Calculated properties

Formula & Theory & Incompressibility [GPa] \\
\hline
L12 Pt3Pd & PET-OMAD-S (machine-learned potential) & 254 \\